{"compound": "orthorhombic Al2B3N4As", "space_group": "Imm2", "method": "PET-OMAD-S (machine-learned potential)", "mean atomic volume [A^3/atom]": 9.0}